Calculated properties

underdense amorphous InGaZnO4 of density 5.53 g/cm³, H atom (of a hydroxyl; nearest O at 0.978 and 2.30 Å; its O has In at 2.13 Å (which has 4 O), In at 2.25 Å (6 O), In at 2.40 Å (6 O)) at an O vacancy holding two H (charge +2; as one H on metal and a hydroxyl; the missing O was bonded to 2 In and 2 Zn; nearest metals In at 1.9 Å, In at 2.1 Å, Zn at 2.4 Å, Zn at 3.1 Å and Ga at 3.6 Å) | r2SCAN (remark: such values missed their lab check, which had only other elements; a learned potential made the glass) | nuclear quadrupole coupling constant C_Q of ²H 0.262 MHz | electric field gradient asymmetry parameter 0.04
amorphous indium gallium zinc oxide with an atomic ratio of In:Ga:Zn = 4:1:1, H atom (of a hydroxyl; nearest O at 0.982 and 1.84 Å; its O has In at 2.16 Å (which has 5 O), In at 2.18 Å (5 O)) at an O vacancy holding two H (charge +2; as one H on metal and a hydroxyl; the missing O was bonded to 3 In and 1 Ga; nearest metals In at 2.2 Å, In at 2.2 Å, In at 2.3 Å, Ga at 2.4 Å and In at 3.1 Å) | r2SCAN (remark: such values missed their lab check, which had only other elements; a learned potential made the glass) | nuclear quadrupole coupling constant C_Q of ²H 0.238 MHz | electric field gradient asymmetry parameter 0.10
In-Zn-O in the amorphous phase (In:Zn at. ratio 5:1), H atom (neighbours Zn at 1.76 Å (which has 3 O), In at 1.84 Å (5 O); nearest O at 2.75 and 2.75 Å; H at 2.28 Å) at an O vacancy holding two H (charge 0; as two H on metals; the missing O was bonded to 4 In and 1 Zn; nearest metals Zn at 1.7 Å, In at 2.4 Å, In at 2.6 Å, In at 2.7 Å and In at 2.7 Å) | HSE06 on r2SCAN geometries (remark: such values missed their lab check, which had only other elements; a learned potential made the glass) | nuclear quadrupole coupling constant C_Q of ²H 0.054 MHz | electric field gradient asymmetry parameter 0.47
amorphous indium gallium zinc oxide with an atomic ratio of In:Ga:Zn = 2:1:1, H atom (of a hydroxyl; nearest O at 0.991 and 1.77 Å; its O has Zn at 1.92 Å (which has 4 O), In at 2.28 Å (6 O), In at 2.33 Å (5 O)) at interstitial H (charge -1; as a hydroxyl; nearest metals Zn at 2.4 Å, Zn at 2.5 Å, In at 2.6 Å, In at 2.8 Å and In at 3.0 Å) | LAK on r2SCAN geometries (remark: such values missed their lab check, which had only other elements; a learned potential made the glass; metals trap two of the electrons, and in HSE06 such forms are almost never as stable as charge +1) | nuclear quadrupole coupling constant C_Q of ²H 0.213 MHz | electric field gradient asymmetry parameter 0.04
amorphous In-Ga-Zn oxide (In:Ga:Zn = 1:1:2), H atom (neighbours Zn at 1.75 Å (which has 3 O), In at 1.90 Å (4 O); nearest O at 2.97 and 2.99 Å) at an O vacancy holding one H (charge +1; as H on metal; the missing O was bonded to 2 In and 2 Zn; nearest metals Zn at 1.9 Å, In at 2.1 Å, In at 2.5 Å, Zn at 3.0 Å and Ga at 3.4 Å) | LAK on r2SCAN geometries (remark: such values missed their lab check, which had only other elements; a learned potential made the glass) | nuclear quadrupole coupling constant C_Q of ²H 0.048 MHz | electric field gradient asymmetry parameter 0.54
amorphous In-Ga-Zn oxide (In:Ga:Zn = 3:1:2), H atom (of a hydroxyl; nearest O at 0.966 and 2.08 Å; its O has Ga at 1.84 Å (which has 4 O), In at 2.21 Å (6 O)) at interstitial H (charge -1; as a hydroxyl; nearest metals Ga at 2.3 Å, In at 2.7 Å, In at 2.7 Å, Zn at 3.1 Å and In at 3.2 Å) | LAK on r2SCAN geometries (remark: such values missed their lab check, which had only other elements; a learned potential made the glass; metals trap two of the electrons, and in HSE06 such forms are almost never as stable as charge +1; includes a lasting rearrangement of the glass) | nuclear quadrupole coupling constant C_Q of ²H 0.295 MHz | electric field gradient asymmetry parameter 0.04
amorphous indium gallium zinc oxide with an atomic ratio of In:Ga:Zn = 1:3:2, H atom (of a hydroxyl; nearest O at 0.970 and 2.67 Å; its O has Ga at 1.99 Å (which has 5 O), Ga at 2.00 Å (4 O), In at 2.44 Å (6 O)) at interstitial H (charge +1; as a hydroxyl; nearest metals Ga at 2.5 Å, Ga at 2.6 Å, In at 2.9 Å, In at 3.3 Å and Zn at 3.5 Å) | LAK on r2SCAN geometries (remark: such values missed their lab check, which had only other elements; a learned potential made the glass) | nuclear quadrupole coupling constant C_Q of ²H 0.291 MHz | electric field gradient asymmetry parameter 0.03
amorphous Ga2O3, H atom (neighbours Ga at 1.57 Å (which has 3 O); nearest O at 2.44 and 2.56 Å) at an O vacancy holding one H (charge +1; as H on metal; the missing O was bonded to 4 Ga; nearest metals Ga at 1.8 Å, Ga at 2.1 Å, Ga at 2.2 Å, Ga at 2.3 Å and Ga at 3.4 Å) | HSE06 on r2SCAN geometries (remark: such values missed their lab check, which had only other elements; a learned potential made the glass) | nuclear quadrupole coupling constant C_Q of ²H 0.080 MHz | electric field gradient asymmetry parameter 0.08
Ga-Zn-O in the amorphous phase (Ga:Zn at. ratio 5:1), H atom (neighbours Ga at 1.55 Å (which has 3 O), Zn at 1.93 Å (4 O), Zn at 2.15 Å (4 O); nearest O at 2.33 and 2.37 Å) at an O vacancy holding one H (charge -1; as H on metal; the missing O was bonded to 2 Ga and 2 Zn; nearest metals Ga at 1.4 Å, Ga at 1.7 Å, Ga at 2.1 Å, Ga at 3.0 Å and Ga at 3.6 Å) | LAK on r2SCAN geometries (remark: such values missed their lab check, which had only other elements; a learned potential made the glass; metals trap two of the electrons, and in HSE06 such forms are almost never as stable as charge +1) | nuclear quadrupole coupling constant C_Q of ²H 0.088 MHz | electric field gradient asymmetry parameter 0.23
amorphous In-Ga-Zn oxide (In:Ga:Zn = 10:1:1), H atom (of a hydroxyl; nearest O at 0.980 and 2.09 Å; its O has Zn at 2.16 Å (which has 4 O), In at 2.31 Å (6 O), In at 2.34 Å (6 O)) at interstitial H (charge -1; as a hydroxyl; nearest metals Zn at 2.5 Å, In at 2.6 Å, In at 2.6 Å, In at 3.0 Å and In at 3.3 Å) | r2SCAN (remark: such values missed their lab check, which had only other elements; a learned potential made the glass; it may ionize in a larger cell; metals trap two of the electrons, and in HSE06 such forms are almost never as stable as charge +1) | nuclear quadrupole coupling constant C_Q of ²H 0.257 MHz | electric field gradient asymmetry parameter 0.07
amorphous In-Zn oxide (In:Zn = 1:5), H atom (of a hydroxyl; nearest O at 0.977 and 2.88 Å; its O has Zn at 2.01 Å (which has 4 O), Zn at 2.03 Å (4 O), Zn at 2.10 Å (4 O)) at interstitial H (charge -1; as a hydroxyl; nearest metals In at 2.3 Å, Zn at 2.4 Å, Zn at 2.5 Å, Zn at 2.5 Å and Zn at 2.6 Å) | LAK on r2SCAN geometries (remark: such values missed their lab check, which had only other elements; a learned potential made the glass; metals trap two of the electrons, and in HSE06 such forms are almost never as stable as charge +1) | nuclear quadrupole coupling constant C_Q of ²H 0.260 MHz | electric field gradient asymmetry parameter 0.04
amorphous indium gallium zinc oxide with an atomic ratio of In:Ga:Zn = 1:3:6, H atom (of a hydroxyl; nearest O at 0.976 and 2.18 Å; its O has Zn at 2.02 Å (which has 5 O), Zn at 2.08 Å (4 O), In at 2.41 Å (3 O)) at interstitial H (charge -1; as a hydroxyl; nearest metals Zn at 2.4 Å, Zn at 2.4 Å, In at 2.6 Å, Zn at 2.7 Å and Zn at 2.7 Å) | HSE06 on r2SCAN geometries (remark: such values missed their lab check, which had only other elements; a learned potential made the glass; metals trap two of the electrons, and in HSE06 such forms are almost never as stable as charge +1) | nuclear quadrupole coupling constant C_Q of ²H 0.269 MHz | electric field gradient asymmetry parameter 0.03
amorphous In-Ga-Zn oxide (In:Ga:Zn = 4:2:3), H atom (neighbours In at 1.84 Å (which has 4 O), In at 2.05 Å (5 O); nearest O at 2.50 and 2.69 Å) at an O vacancy holding two H (charge +2; as one H on metal and a hydroxyl; the missing O was bonded to 3 In; nearest metals In at 2.0 Å, In at 2.2 Å, In at 2.2 Å, Ga at 3.0 Å and Zn at 3.1 Å) | r2SCAN (remark: such values missed their lab check, which had only other elements; a learned potential made the glass) | nuclear quadrupole coupling constant C_Q of ²H 0.054 MHz | electric field gradient asymmetry parameter 0.29
amorphous In-Zn oxide (In:Zn = 1:2), H atom (neighbours Zn at 1.69 Å (which has 4 O), Zn at 1.82 Å (3 O), In at 2.13 Å (4 O); nearest O at 2.53 and 2.58 Å) at interstitial H (charge -1; as H on metal; nearest metals Zn at 1.7 Å, Zn at 1.8 Å, In at 2.1 Å, Zn at 3.1 Å and Zn at 3.7 Å) | r2SCAN (remark: such values missed their lab check, which had only other elements; a learned potential made the glass; usually not the lowest form at this charge) | nuclear quadrupole coupling constant C_Q of ²H 0.053 MHz | electric field gradient asymmetry parameter 0.61
amorphous indium gallium zinc oxide with an atomic ratio of In:Ga:Zn = 1:1:4, H atom (of a hydroxyl; nearest O at 1.004 and 1.72 Å; its O has Ga at 1.92 Å (which has 4 O), Zn at 2.09 Å (4 O), Zn at 2.14 Å (4 O)) at interstitial H (charge +1; as a hydroxyl; nearest metals Ga at 2.5 Å, Zn at 2.5 Å, Zn at 2.5 Å, Zn at 2.6 Å and Zn at 2.9 Å) | r2SCAN (remark: such values missed their lab check, which had only other elements; a learned potential made the glass) | nuclear quadrupole coupling constant C_Q of ²H 0.187 MHz | electric field gradient asymmetry parameter 0.02